Computed values

DFT-PBEsol gives the (110) surface of In in Im-3m (15.7 Å film) a ⟨d_NN⟩ of 3.209 Å, a z_max − z_min of the slab's atomic positions of 13.28 Å and a shortest interatomic distance of 3.209 Å. PBE0@PBE predicts that a two-dimensional crystal of LiO4I in I41/a, #88 (3 ML) has a calculated VBM–CBM gap of 4.8 eV. DFT-PBE gives boron substituting for silicon (B_{Si}) (site 2 of 3) in SnSiGe2 in P3m1, #156 (1-in-9 replacement) a unit-cell edge length a of 4.142 Å, a length of lattice vector c of 20.36 Å, an average distance from the dopant site to its 4 nearest neighbors of 2.219 Å and a relative change in mean atomic volume of -2.540 %. TPSS predicts that lead substituting for aluminum (Pb_{Al}) in A15 V3Al (1-in-8 replacement) has a largest on-site spin moment of 0.015 μ_B.